DFT results

At the PET-MAD-S 1.6+D3(BJ) (machine-learned potential) level, In5NP4 (#160) shows an elastic constant C44 of 28.66 GPa, a Poisson's ratio (Hill average) of 0.307, a Vickers hardness (empirical estimate) of 5.015 GPa, a longitudinal speed of sound in a polycrystal of 4.840 km/s, a transverse speed of sound in a polycrystal of 2.553 km/s and an elastic Debye temperature of 297.9 K.